Within SevenNet-0 (machine-learned potential), IrNi3Si4 [Pm] is found to have a formation energy of -0.58 eV per atom.